Simulation summary

Crystal, Symmetry, System, Theory, Remark, Result
non-crystalline Ga-Zn oxide of metal composition Ga:Zn = 2:1, -, "O atom (bonded to 3 Ga; 3.99 Å from the defect) at an O vacancy (charge 0; the missing O was bonded to 3 Ga; nearest metals Ga at 1.3 Å, Ga at 1.8 Å, Ga at 2.9 Å, Zn at 3.4 Å and Ga at 3.5 Å)", DFT-r2SCAN, not checked against measurements; a learned potential made the glass; includes a lasting rearrangement of the glass; with the core hole its sign may differ, initial-state O 1s binding-energy shift (relative to its element's mean in the defect-free film) 0.24 eV; initial-state O 1s binding-energy shift (relative to the same atom without the defect) 0.03 eV
surface reaction CH3CH2OH_ads → CH3CH2O_ads + H_ads on Rh(111) with 9.9 × 10¹⁴ cm⁻² of preadsorbed F, -, periodic surface cell of 1.01 square nanometres, RPBE//rev-vdW-DF2, "the barrier may be too high, as the path starts above the reactants' lowest state", "activation barrier from the adsorbed reactant 2.23 eV; reverse activation barrier from the separately adsorbed products 1.13 eV; energy of the transition state relative to the gas-phase reactant 1.45 eV; energy of the transition state less that on the clean surface, both relative to the gas 0.45 eV"
RhAl, Pm-3m, "S trapped at a vacancy of Al, S next to 8 Rh and 5 Al", DFT-r2SCAN, -, Bader charge of S -0.53 e; Bader volume of S 14.1 Å³
the reaction Ru(C2H5)Cp(CO)2* → Ru(C2H5)(CO)2* + (Cp)* on Ru(10-15) precovered with 1.8 (Cp) per nm², -, 1.69 nm² cell, harmonic transition-state theory on r2SCAN+rVV10//rev-vdW-DF2, "the same calculation in rev-vdW-DF2 missed its lab check on clean surfaces' barriers; the barrier may be far too high, as the path may not begin at the reactant's lowest pose; DFT didn't follow the whole path; may be too fast, as any rise to the separated fragments isn't counted", "log10 of the forward rate constant in s⁻¹ (200 °C) -0.2; log10 of the forward rate constant in s⁻¹ (300 °C) 1.8; log10 of the forward rate constant in s⁻¹ (400 °C) 3.2; log10 of the reaction probability per collision from the gas (300 °C, if the layer doesn't block it) 0.0"
gaseous Sb(SH), -, name: (sulfanyl)antimony, binary-encounter-Bethe (BEB) theory on Hartree-Fock orbitals with an ωB97M-V threshold, this method missed its lab check, peak total electron-impact ionization cross section 9.17 Å²
SnF4 surface with (001) orientation, -, "reaction SnH3* + F* + H2(g) → SnH4* + HF(g) at a top Sn atom (originally bonded to 6 F), in-plane supercell area: 1.65 nm2", rev-vdW-DF2//r2SCAN+rVV10, not checked against measurements; a state may be metastable, reaction energy of the ligand's uptake 0.97 eV
monoclinic HfO2, P21/c, "Ca on Hf's site next to interstitial Cu, charge 0, spin 1/2, about C1 symmetry, nucleus: Ca with 7 O at 2.19 to 2.40 Å and 1 Cu at 2.52 Å, part of the defect, 2.52 Å from the atom with the most spin", r2SCAN on HSE06 geometries, the isotropic part lacks core polarization, isotropic ⁴³Ca hyperfine coupling a 1.62 MHz; axial ⁴³Ca hyperfine coupling b (A∥ = a + 2b) -0.08 MHz
a-InGaZnO (In:Ga:Zn = 3:1:1), -, "O atom (neighbours Ga at 1.77 Å (which has 5 O), Ga at 1.82 Å (5 O); 2.56 Å from the defect) at interstitial H (charge -1; as H on metal; nearest metals In at 1.8 Å, In at 2.2 Å, In at 2.8 Å, Ga at 3.6 Å and In at 3.6 Å)", r2SCAN ΔSCF, "not checked against measurements; a learned potential made the glass; the structure isn't a minimum in HSE06; usually not the lowest form at this charge; includes a lasting rearrangement of the glass; without the cell's charged background, about 0.2 eV higher per unit of positive charge", core-level O 1s binding-energy shift (relative to its element's mean in the defect-free film) -1.02 eV
ScAl7N8, Cm, "Sr on Al's site, an ordered alloy, on the 2a site with 4 N neighbours at a mean 1.91 Å, with the pure elements as reservoirs", rev-vdW-DF2 with HSE06 band edges, not converged with the cell's size; not checked against measurements, formation energy with Fermi level in mid gap 3.74 eV; most stable charge with Fermi level in mid gap -1 e
β-Ga2O3, C2/m, "Hg on Ga's site, charge +1, spin 1, on the Ga site with 6 O at a mean 2.00 Å, about Cs symmetry, nucleus: Ga with 6 O at 1.91 to 2.13 Å, 3.19 Å from the atom with the most spin, mean of 2 alike", r2SCAN on HSE06 geometries, -, quadrupole coupling eQVzz/h of ⁶⁹Ga 13.1 MHz; net spin on the atom (in its Voronoi cell) -0.004 electrons
zinc-blende ZnSe, F-43m, "Sn on Se's site, neutral, 2 unpaired electrons, 1e20 defects/cm³", r2SCAN + T-matrix and Boltzmann transport, "this method missed its lab check; leaves out scattering by the defect's spin or reorientation; rough, as its electronic state depends on the k-points; rough, as a distortion around the defect is nearly unstable", mean phonon-defect scattering rate (0.5 THz) 43 ns⁻¹; mean phonon-defect scattering rate (1 THz) 78 ns⁻¹; mean phonon-defect scattering rate (1.5 THz) 75 ns⁻¹; mean phonon-defect scattering rate (2 THz) 71 ns⁻¹; mean phonon-defect scattering rate (3 THz) 51 ns⁻¹
the aqueous equilibrium [Pt(C2H8N2)(H2O)2]²⁺ + C2H8N2 ⇌ [Pt(C2H8N2)2]²⁺ + 2 H2O, -, "ligand, in any protonation state: ethylenediamine", ωB97M-V/SMD//B3LYP-D4 with 12 explicit outer waters plus a DLPNO-CCSD(T) correction found without them, the same calculation in ωB97M-V/SMD missed its lab check; the method's mean absolute error on like measurements is 2.3 log units; a structure keeps a stray imaginary mode, log10 of the binding constant at 25 °C 26.5